Computed values

formula; space group; system; method; calculated band gap [eV]; experiment
gallium aluminum arsenide GaAl₅As₆; Cm, #8; -; LDA; 1.07; -
lanthanum cobalt bromide La₃CoBr₃; Pm3̄m, #221; -; WC; 0.00; -
Sn2SiGeO8; Immm; -; LAK; 2.60; -
hcp metallic silver; -; +0.75% (0001) biaxial strain; SCC-DFTB (tight binding); 0.00; unstrained Ag (Fm-3m): band gap = 0 eV (a metal, no gap)